Computed values

| Crystal | Space group | Method | Mean linear thermal expansion coefficient at room temperature from r2SCAN [ppm/K] | Mean linear CTE (300–1000 K, r2SCAN) [ppm/K] | r2SCAN-calculated mean Grüneisen constant at room temperature | Isochoric temperature derivative of pressure at room temperature from r2SCAN [MPa/K] |
|---|---|---|---|---|---|---|
| ordered In0.75Al0.25N | I-42m, no. 121 | r²SCAN+rVV10, quasi-harmonic to first order | 3.6 | 5.0 | 0.78 | 1.68 |